Calculated properties

| Crystal | Space group | System | Functional | Remark | Result |
|---|---|---|---|---|---|
| monoclinic HfO2 | - | Zr_Hf–Si_Hf pair, charge +1, spin 1/2, about C1 symmetry, nucleus: Si with 5 O at 1.70 to 1.89 Å, part of the defect, 2.76 Å from the atom with the most spin | HSE06 hybrid DFT | - | atomic spin population (Voronoi partitioning) -0.007 electrons; net s-electron spin within the atom's projector augmented-wave sphere -0.002 electrons; integrated p spin density inside the atomic PAW sphere -0.004 electrons; atomic d spin population ρd (PAW sphere) -0.001 electrons |
| GaN (P63mc) with Sn on 1.39% of the N sites (6.1×10²⁰ cm⁻³) | - | periodic array of neutral dopants, at the undoped r2SCAN lattice, no spin-orbit coupling | LAK on r2SCAN geometries | not checked against measurements | Sn character of the CBM 0.5 %; difference in conduction band edge energy between spin channels (minority minus majority) 0.009 eV |
| Si dangling bond with mixed back-bonding (two O, one Si) near SiO2-covered Si(110) | - | 1.4 Å into the amorphous SiO2 from interface 1, total charge 0, reaction: Si-H + NH3 → Si-NH2 + H2 | HSE06 hybrid DFT | one path at one site in one model; an end point may not be fully relaxed; not checked against measurements | final-state energy minus the summed energies of the separate neutral passivated site and gas-phase NH3 molecule -0.11 eV |
| alpha-Al2O3 | R-3c | Si on Al's site next to Zr on Al's site, charge +1, spin 1/2, about C1 symmetry, nucleus: Al with 6 O at 1.84 to 1.98 Å, 3.66 Å from the atom with the most spin | PBEsol on HSE06 geometries | this charge is never the stable one | atomic spin population (Voronoi partitioning) 0.003 electrons |
| O at an interstitial site in amorphous In-Ga-Zn oxide (In:Ga:Zn = 1:4:1 at. ratio) | - | - | r2SCAN meta-GGA | a learned potential made the glass; not checked against measurements; it may sooner change its charge at some sites; a lower hop is often missed | standard deviation over sites of the lowest single-hop barrier (charge -2, the spare oxide ion moves on) 0.33 eV |
| an antiparallel bilayer of HfS2 sliding from AbC AcB to AbC BaC stacking | - | under a vertical pressure of 4 GPa, sites lettered from the bottom, anions in capitals | rev-vdW-DF2 | not checked against measurements | ideal interlayer shear strength 703 MPa |
| Nd-substituted polar orthorhombic ZrO2 with Nd on 6.25% of cation sites and 1.56% of the O sites vacant to compensate it | - | (111) film with εxx = εyy = -2% in the film plane, one Zr30Nd2O63 SQS supercell, all polar units switched together via the tetragonal phase | HSE06 on r2SCAN+rVV10 geometries | not checked against measurements | polarization switching barrier 39.6 meV per formula unit |
| Si3N4 (amorphous, surface F: 4.3 nm⁻², surface NH: 4.3 nm⁻²) | - | etch step (*N)SiF3 + CHF3(g) → *N(CHF2) + SiF4(g) (CHF3 breaking the last Si-N back bond; once the site has reacted with 2 HF), Si site, reactant r(Si-F) = 1.57, 1.58, 1.58 Å and r(Si-N) = 1.67 Å, rupture of the 1.67 Å bond, A_cell = 1.16 nm² | HSE06-D3(BJ)//r2SCAN+rVV10 | not checked against measurements; its edge-sharing tetrahedra may be unusually reactive; one patch of a glass that a learned potential made; one site of one small amorphous model; the surface is metastable, as it has a lower form | ΣE(isolated products) − ΣE(isolated reactants) -0.44 eV; adsorbed product complex energy with respect to the isolated reactants -0.79 eV; desorption energy of the gas-phase product 0.35 eV |
| amorphous In-Ga oxide (In:Ga = 1:5) | - | O atom (bonded to 3 Ga; 2.42 Å from the defect) (the higher in coupling of 2 such) at an O vacancy with two H 4.2 and 7.2 Å away (charge +2; as one H on metal and a hydroxyl; the missing O was bonded to 3 Ga; the metals nearest to the vacant site are Ga at 1.9 Å, Ga at 2.2 Å, Ga at 2.3 Å, Ga at 3.0 Å and Ga at 3.0 Å) | LAK on r2SCAN geometries | such values missed their lab check; a learned potential made the glass | nuclear quadrupole coupling constant C_Q of ¹⁷O 5.29 MHz |
| transition state for diffusion of S into the stepped Ir(211) surface | - | S coverage 1.4 × 10¹⁴ cm⁻², lowest-energy adsorption site ↔ lowest-energy subsurface site no deeper than 2.15 Å | rev-vdW-DF2 | the saddle leads to a state with a displaced host atom | perpendicular height of sulfur measured from the outermost atoms of the clean surface -1.37 Å; distance between S and the closest Ir atom 2.21 Å; Bader charge on S -0.14 e |
| ordered GeSe0.75S0.25 | P-1, triclinic | Sn_S defect, ordered alloy, elemental reference states for all atomic chemical potentials | rev-vdW-DF2 with HSE06 band edges | not checked against measurements | formation energy with the Fermi level at midgap 2.20 eV; equilibrium charge state for a mid-gap Fermi level 0.00 e |
| gas-phase addition of SiH2Cl2 to RuOF4 to form Ru(SiH2ClO)ClF4 | - | - | ωB97X-D3(BJ) | spin-contaminated; a species has a lower, rearranged form | Hirshfeld charge on Ru in the product 0.88 e; Hirshfeld charge on Si in the product 0.43 e |